SnMo$_3$ (space group P6$_3$/mmc, hexagonal) | PET-OMat-S (machine-learned potential) | formation energy: 0.2 eV per atom
Cd$_5$SSe$_2$Te$_2$ (space group R3m, rhombohedral) | Stillinger-Weber (force field) | min. optical phonon freq. at Γ (imag. as negative): 35.18 cm⁻¹
M'-YTaO4 (space group P2/c), (010) surface, 11.1 Å film | PBE | E$_{vac}$ − E$_{CBM}$: 3.4 eV
Ba2S3 (space group I41md) | HSE06 | computed band-gap energy: 2.6 eV